rhombohedral LaAlO3 (R-3c), Co on Al's site, in its lowest form at each charge; DFT-r2SCAN (remark: rough, as the host's stress is far from linear; not checked against measurements); Ω_rel at q = 0 0.3 Å^3; dE_f/dε for biaxial strain in the (001) plane, tension positive, q = 0 -12 meV/%; ∂E_form/∂ε for [100] uniaxial loading with free lateral relaxation, tensile strain positive, charge 0 -3 meV/%
protonolysis reaction Ta(OH)Cl4(g) + H2O(g) → Ta(OH)2Cl3(g) + HCl(g); ωB97X-D3(BJ); entropy of reaction at 298 K and 1 bar 0.4 J/(mol K); ΔZPE_rxn -7.0 kJ mol⁻¹
Sb segregated at the Σ9 (114)[1-10] symmetric tilt grain boundary in bcc Mo, solute on the Mo site 1.5 Å away from the interface plane, boundary area of 0.84 nm² per solute atom; DFT-r2SCAN (remark: this method missed its lab check); segregation energy relative to a substitutional site in bulk Mo (negative = favorable segregation) -0.54 eV
SiH3CH3(ads) → SiH2CH3(ads) + H(ads) on TaSi2(10-12) (Si termination, Cl precoverage 9.2 nm⁻²), cell cross-section 1.53 nm^2; harmonic transition-state theory on RPBE//rev-vdW-DF2 (remark: the surface itself rearranges; the layer has a lower arrangement that the search missed; the layer rearranges into a higher form than its reference, and a lower one may exist; may include a further rebuilding of the surface; the layer is metastable; the reactant is unbound in this method, so this means little); log10(kf/s⁻¹) at 200 °C -9.4; log10(kf/s⁻¹) at 300 °C -6.0; log10(kf/s⁻¹) at 400 °C -3.6
amorphous InGaZnO4 quenched at 3 K/ps, O atom (bonded to 2 Ga and 1 Zn; 3.47 Å from the defect) at an O vacancy holding two H (charge +2; as one H on metal and a hydroxyl; the missing O was bonded to 2 In and 2 Zn; nearest metals In at 2.1 Å, In at 2.1 Å, Zn at 2.2 Å, Zn at 2.5 Å and Ga at 3.4 Å); HSE06 on r2SCAN geometries (remark: such values missed their lab check; a learned potential made the glass); ¹⁷O NMR quadrupolar coupling parameter C_Q 5.04 MHz
RhAl (Pm-3m), Ir on Rh's site; DFT-r2SCAN; Bader charge on Ir -2.81 e; local magnetic moment on Ir 0 μB; defect relaxation volume 0.5 Å^3; minimum Ir-Al distance 2.58 Å; minimum Ir-Rh distance 2.98 Å
In-Zn-O in the amorphous phase (In:Zn at. ratio 1:2), O atom (bonded to 4 Zn; 3.99 Å from the defect) at an O vacancy holding one H (charge +1; as H on metal; the missing O was bonded to 3 Zn; nearest metals Zn at 1.7 Å, Zn at 1.8 Å, Zn at 2.7 Å, Zn at 2.9 Å and Zn at 3.2 Å); DFT-r2SCAN (remark: not checked against measurements; a learned potential made the glass; without the cell's charged background, about 0.2 eV higher per unit of positive charge; with the core hole its sign may differ); initial-state O 1s core-level shift (CLS) from the mean O binding energy in the defect-free film -0.10 eV; initial-state O 1s core-level binding energy shift relative to the same atom in the defect-free structure -0.15 eV
In-Ga-O in the amorphous phase (In:Ga at. ratio 3:1), O atom (bonded to 4 In; 2.85 Å from the defect) at an O vacancy holding one H (charge +1; as H on metal; the missing O was bonded to 3 In and 1 Ga; nearest metals In at 2.0 Å, In at 2.4 Å, Ga at 2.5 Å, In at 2.6 Å and In at 2.8 Å); LAK on r2SCAN geometries (remark: such values missed their lab check; a learned potential made the glass; includes a lasting rearrangement of the glass); ¹⁷O NMR quadrupolar coupling parameter C_Q 3.39 MHz
Al1 Ru1 (Pm-3m, cubic), Mn_Al + O_i defect complex, CsCl structure type, 108 lattice sites, pair separation 4.50 Å, no common host nearest neighbours, O with 2 Al and 3 Ru nearest neighbours; DFT-r2SCAN; minimum O-Al distance 1.81 Å
amorphous In-Ga-Zn oxide (In:Ga:Zn = 1:1:2), Ga atom (neighbours O at 1.83, 1.84 and 1.85 Å; H at 1.62 Å; nearest metal Ga at 3.08 Å; 1.62 Å from the defect) at an O vacancy with one H 3.1 Å away (charge -1; as H on metal; the missing O was bonded to 2 Ga and 1 Zn; the metals nearest to the vacant site are In at 1.8 Å, Zn at 2.1 Å, Ga at 2.7 Å, In at 3.0 Å and Ga at 3.1 Å); HSE06 on r2SCAN geometries (remark: such values missed their lab check; a learned potential made the glass; it may ionize in a larger cell; metals trap two of the electrons, and in HSE06 such forms are almost never as stable as charge +1); ⁷¹Ga quadrupolar coupling constant C_Q -13.9 MHz; asymmetry parameter of the nuclear quadrupole interaction 0.52
titanium-doped Hf0.75Zr0.25O2, antipolar orthorhombic phase (Pbca), dopant concentration 3.12% of cation sites, fully relaxed Hf23Zr8TiO64 supercell, one special quasi-random structure; DFT-PBEsol (remark: not checked against measurements); energy difference from the polar Pca2_1 phase, E − E(Pca2_1) -14.9 meV per formula unit
4H-SiC (P63mc, hexagonal), O-C pair (O_C–C_Si), 4H polytype, charge +1, spin 1/2, on the hexagonal site of C and the quasi-cubic site of Si, about Cs symmetry, nucleus: Si with 4 C at 1.88 to 1.91 Å, 2.68 Å from the atom with the most spin; r2SCAN on HSE06 geometries (remark: the isotropic part lacks core polarization); ²⁹Si Fermi contact term -61.2 MHz; anisotropic ²⁹Si hyperfine constant b (A∥ = a + 2b) -4.27 MHz
amorphous Al2O3 with 7.2 OH per nm², C atom (bonded to 3 H and N; one of 6 alike) of intact adsorbed ZrCp(NMe2)3, coverage 0.45 per nm²; r2SCAN on r2SCAN+rVV10 geometries (remark: one small patch, and a learned potential made the glass; the surface is metastable, as it has a lower form; at best metastable, as a reacted form is lower; a bond of the surface opens); Q_Bader of C (ground state) 0.39 e; final-state Bader charge of C, including the core-hole charge -0.77 e; core-hole-induced increase in the adsorbate's Bader electron count (overestimates CT) 0.07; difference between the highest and lowest initial-state C 1s shifts of like atoms 0.45 eV
AlN(10-10) with each surface Al terminated by one F and each surface N by one H, etch step *AlF + *N + HF(g) + H2O(g) → *AlF-F + *N-H + H2O(g), where F is shared with Al (HF splitting its H-F bond over AlF and N, with H2O as the proton's relay), supercell cross-section 0.93 nm²; transition-state theory on r2SCAN+rVV10 (remark: not checked against measurements; the products lie above the transition state); log10 k (k in s⁻¹, reaction from the adsorbed state, 25 °C) -25.5; log10 k (k in s⁻¹, reaction from the adsorbed state, 250 °C) -10.1; log10 k (k in s⁻¹, reaction from the adsorbed state, 600 °C) -1.9
first intermediate species in the mechanism by which NH2O⁻ splits the Si–Ge linkage of Si(GeH3)2(OH)–GeH3 (a molecular cluster model of SiGe) in water, 3 further explicit waters, etchant at 1 mol/L, associative path; at this point: adduct; ωB97M-V/SMD//B3LYP-D4; Wiberg bond index (WBI) for the Si-Ge bond to the departing group 0.67; q_IAO(central Si) 0.87 e; charge of the departing Ge atom in the intrinsic atomic orbital basis -0.06 e
tetragonal SrTiO3 (I4/mcm, tetragonal), H-Na pair (H_i–Na_Sr), charge 0, atom: Na with 1 H at 2.21 Å, 10 O at 2.41 to 3.05 Å and 2 Ti at 3.05 to 3.07 Å, part of the defect; HSE06 ΔSCF on r2SCAN geometries (remark: such values missed their lab check, which had only other elements); Na 1s core-level binding energy shift relative to substitutional Na on the Sr site in charge state -1 -0.14 eV
cyclo[CH2CH2CH2CH2CH2CH2CH2CH] adsorbed on Ir(100); r2SCAN+rVV10//rev-vdW-DF2 (remark: the same calculation in rev-vdW-DF2 missed its lab check); formation energy with CH4(g) and H2(g) as reference states 5.43 eV
amorphous oxide with a metal composition of In:Ga:Zn = 3:1:2, O atom (bonded to 1 In and 4 Zn; 2.88 Å from the defect) at an O vacancy holding two H (charge 0; as two H on metals; the missing O was bonded to 2 In, 1 Ga and 1 Zn; nearest metals In at 2.0 Å, In at 2.2 Å, Ga at 2.3 Å, Zn at 2.8 Å and Ga at 3.3 Å); DFT-r2SCAN (remark: not checked against measurements; a learned potential made the glass; includes a lasting rearrangement of the glass; with the core hole its sign may differ); initial-state O 1s core-level shift (CLS) from the mean O binding energy in the defect-free film 0.21 eV; initial-state O 1s core-level binding energy shift relative to the same atom in the defect-free structure 0.28 eV
Cu2 O1 (Pn-3m, cubic), H-Zn pair (H_i–Zn_Cu), charge-state-specific ground-state geometry; DD-r2SCAN (remark: not checked against measurements); ΔV_rel (q = +1, EF = EV) 4.4 Å^3; defect relaxation volume in charge state +1 at EF = E_CBM 7.7 Å^3
polar orthorhombic (Pca21) HfO2 with La on 12.5% of the cation sites and Mo on 6.25% of the cation sites, zero stress, single Hf26La4Mo2O64 SQS, single domain, axis 1 ∥ long axis, axis 3 ∥ P (fluorite reference); DFT-r2SCAN (remark: not checked against measurements; uncertain, as one strain is very soft); piezoelectric coefficient d33 -3.2 pm/V; piezoelectric coefficient d31 -13.0 pm/V; piezoelectric coefficient d32 0.6 pm/V; piezoelectric coefficient d15 -7.4 pm/V; piezoelectric coefficient d24 7.1 pm/V
alpha-quartz SiO2 (P3221), Hf on Si's site next to Hf on Si's site, charge +1, spin 1/2, about C1 symmetry, nucleus: Hf with 4 O at 1.90 to 2.08 Å, part of the defect, 2.08 Å from the atom with the most spin; r2SCAN on HSE06 geometries (remark: the isotropic part lacks core polarization); ¹⁷⁷Hf Fermi contact hyperfine interaction -25.2 MHz; ¹⁷⁷Hf anisotropic hyperfine parameter b (A∥ = a + 2b) 4.17 MHz
reaction SiH2Cl2* → SiH2Cl* + Cl* on Si-terminated MnP-type RhSi(011) (axes b < a < c) precovered with 4.4 CH2CHCH2 per nm², cell cross-section 1.58 nm^2; rev-vdW-DF2 (remark: this method missed its lab check on clean surfaces' barriers; the layer rearranges into a higher form than its reference, and a lower one may exist; the barrier may be too high, as the path starts above the reactants' lowest state); reverse reaction barrier with respect to separately adsorbed products 2.49 eV
Al3 Ni2 (P-3m1, trigonal), freestanding [2-1-10]-oriented nanowire, 1.15 nm in diameter,, modeled as a periodic Al19Ni12 cell of 31 atoms; DFT-r2SCAN; broken-bond fraction of the ideal bulk-truncated structure (bulk bonds ≤ 2.91 Å) 21 %; fraction of atoms with CN < CN_bulk in the ideal bulk-truncated structure 65 %
non-polar orthorhombic (Pbcn) HfO2 with La on 12.5% of the cation sites and compensating vacancies on 3.12% of the O sites, with the dopants filling adjacent cation planes in turn, normal to the polar phase's b axis, Hf28La4O62 supercell, zero stress; r2SCAN+rVV10 (remark: not checked against measurements); energy difference from the polar Pca2_1 phase, E − E(Pca2_1) 59.9 meV per formula unit
substitutional Nb atom in the top layer of W(100); BEEF-vdW on rescaled rev-vdW-DF2 geometries (remark: the same calculation in rev-vdW-DF2 missed its lab check on pure metals); E_sub (Nb replacing W, solid Nb and W as references) -0.88 eV; energy change on moving the impurity to this site from an equivalent site 4.6 Å below the surface -0.71 eV
In-Zn-O in the amorphous phase (In:Zn at. ratio 1:3), O atom (bonded to 1 In and 2 Zn; 2.79 Å from the defect) at an O vacancy (charge 0; the missing O was bonded to 2 In and 2 Zn; nearest metals In at 1.5 Å, In at 2.0 Å, Zn at 2.5 Å, Zn at 2.9 Å and Zn at 3.0 Å); HSE06 on r2SCAN geometries (remark: such values missed their lab check; a learned potential made the glass; includes a lasting rearrangement of the glass); ¹⁷O NMR quadrupolar coupling parameter C_Q 3.65 MHz
fluorinated anatase TiO2(101), with 5.2 terminal F and 5.2 bridging F per nm², etch step *TiF + HF(g) → *TiF-F + H (on 1 O), where F is shared with Ti (HF splitting its H-F bond), at a site with one Ti that starts bonded to O at 1.86, O at 1.93, O at 1.93, O at 1.96, O at 2.00 and F at 1.98 Å, 1.16 nm² cell; r2SCAN+rVV10 (remark: the product has a lower form); theoretical band gap of the thin slab with adsorbed products, including surface states 2.93 eV
MgZnO2, Pmc2₁ phase, with 6.25% of Mg replaced by Nb (1.3 × 10^21 cm^-3), non-SOC calculation, ordered alloy host at its undoped r2SCAN lattice constants, periodic neutral impurity array; DFT-r2SCAN (remark: not checked against measurements); M_rms·V_cell for dopant scattering of electrons (q = 0.74 Å⁻¹, states 1.26 eV from Ec) 48 eV Å³
LaCl3 in its bulk form (P63/m), etch reaction LaCl3(s) + 3 Hdmae(g) → La(dmae)3(g) + 3 HCl(g) (dmae = 2-dimethylaminoethoxide); rev-vdW-DF2//r2SCAN+rVV10 (remark: only r2SCAN+rVV10 has a lab check's verdict); overall reaction energy per atom removed 3.46 eV
bilayer of H-WSeTe (Se-W-Te from the bottom) on H-WSeTe (Te-W-Se from the bottom) in AbA BcB stacking, stacking sequence read from the bottom up, capital letters denote anions; rev-vdW-DF2 (remark: not checked against measurements); vacuum-aligned VBM (upper-side vacuum) -4.360 eV; EC − E_vac,top -3.547 eV
a Ga dangling bond (backed by three N) with added O near the interface of Al2O3 on Al0.25Ga0.75N(0001), 0.8 Å into the Al0.25Ga0.75N from interface 1, the Ga face, (0001), of Al0.25Ga0.75N against Al2O3; DFT-HSE06 (remark: one site in one model; the site was built around H, so may be tight; a lower structure may be missing; the passivant also bonds to other atoms; not checked against measurements); Eb(O) at constant q = +1 (vs. free O atom, Eb > 0 means bound) 1.94 eV; Eb(O) at constant q = 0 (vs. free O atom, Eb > 0 means bound) 4.06 eV; Eb(O) at constant q = -1 (vs. free O atom, Eb > 0 means bound) 6.45 eV; energy released on binding a free O atom when EF lies at the top of the Al0.25Ga0.75N valence band 1.94 eV; Eb vs. free O atom (EF = Ev + Eg/2 in Al0.25Ga0.75N, > 0 if bound) 3.75 eV; binding energy relative to an isolated O atom with the Fermi level at the conduction band minimum of Al0.25Ga0.75N (positive = bound) 6.45 eV
an α-In2Se3-type monolayer of GaInS3 (S-Ga-S-In-S from the bottom), the polar form is the one with its fourfold metal below, in a form with sixfold metals and the middle anion centred (AbCaB), on the polar form's lattice; DFT-PBEsol (remark: not checked against measurements); energy relative to the polar form 425.03 meV per 5-atom cell